r²SCAN-D4/SMD//B3LYP-D4 gives the aqueous cleavage of the Si-H bond of Si(SiH3)(PH2)(OH)-H (a cluster model of silicon with phosphorus) by HF (3 further explicit waters, etchant at 1 mol/L, associative path) (remark: this method missed its lab check) an effective activation Gibbs energy at 25 °C (maximum rise above the lowest preceding minimum, reactants included) of 46.5 kJ/mol and a base-10 logarithm of the per-bond Eyring rate in s⁻¹ at 25 °C and an etchant concentration of 1 mol L⁻¹ of 4.6.
ωB97M-V/SMD//B3LYP-D4 gives the reaction of the SiO2 model cluster Si(OSiH3)2(OH)-OSiH3 with OH⁻ and N(CH3)4⁺ in water that breaks the Si–O bond (3 further explicit waters, etchant at 1 mol/L, its parts already together, associative path) (remark: this method missed its lab check) an effective activation Gibbs energy at 25 °C (maximum rise above the lowest preceding minimum, reactants included) of 64.0 kJ/mol and a log10 of the Eyring rate constant per bond (s⁻¹) at 25 °C and 1 M preassociated etchant of 1.6.
DLPNO-CCSD(T)/CBS//B3LYP-D4 plus ωB97M-V/SMD solvation gives Ge–H bond cleavage in GeF3-H by F⁻ in aqueous solution (3 further explicit waters, etchant at 1 mol/L, a second alternative to the lowest path found, associative path) (remark: this method missed its lab check; rough, as a constrained structure stands in for a saddle; ωB97M-V's barriers for Ge and SiGe are far above those from measured etch rates) an effective activation Gibbs energy at 25 °C (maximum rise above the lowest preceding minimum, reactants included) of 116.4 kJ/mol.
PBE0-D3(BJ)/SMD//B3LYP-D4 gives the aqueous cleavage of the As-O bond of As(OH)2-OAs(OH)2 (a cluster model of the native oxide of a III-V compound of As) by HF (3 further explicit waters, etchant at 1 mol/L, an alternative to the lowest path found, associative path) (remark: this method missed its lab check) an effective activation Gibbs energy at 25 °C (maximum rise above the lowest preceding minimum, reactants included) of 67.7 kJ/mol.
LC-ωPBE-D3(BJ)/SMD//B3LYP-D4 gives neutral hydrolysis of the Si–C bond of the SiC or SiCO model cluster Si(OH)3-CH2SiH3 in water (4 further explicit waters, in pure water, an alternative to the lowest path found, dissociative path) (remark: this method missed its lab check; rough, as a constrained structure stands in for a saddle) an effective activation Gibbs energy at 25 °C (maximum rise above the lowest preceding minimum, reactants included) of 204.7 kJ/mol.
DLPNO-CCSD(T)/CBS//B3LYP-D4 plus ωB97M-V/SMD solvation gives the aqueous cleavage of the Si-O bond of SiF3-OSiH3 (a cluster model of SiO2) by water (helped by HF) (3 further explicit waters, etchant at 1 mol/L, an alternative to the lowest path found, associative path) (remark: this method missed its lab check) an effective activation Gibbs energy at 25 °C (maximum rise above the lowest preceding minimum, reactants included) of 57.9 kJ/mol.
r²SCAN-D4/SMD//B3LYP-D4 predicts that the aqueous cleavage of the Si-O bond of SiF3-OH by OH⁻ (3 further explicit waters, etchant at 1 mol/L, an alternative to the lowest path found, associative path) (remark: this method missed its lab check) has an effective activation Gibbs energy at 25 °C (maximum rise above the lowest preceding minimum, reactants included) of 55.1 kJ/mol.
LC-ωPBE-D3(BJ)/SMD//B3LYP-D4 gives the aqueous cleavage of the Ga-N bond of Ga(OH)2(H2O)-NH2 (a cluster model of GaN) by HF (3 further explicit waters, etchant at 1 mol/L, a path on which the metal first binds the new group) (remark: this method missed its lab check; the metal has fewer neighbors than in many solids, so may react far more easily than its film; the metal may hold too few waters; ωB97M-V's barriers on metals are below measured ones) an effective activation Gibbs energy at 25 °C (maximum rise above the lowest preceding minimum, reactants included) of 45.0 kJ/mol and a base-10 logarithm of the per-bond Eyring rate in s⁻¹ at 25 °C and an etchant concentration of 1 mol L⁻¹ of 4.9.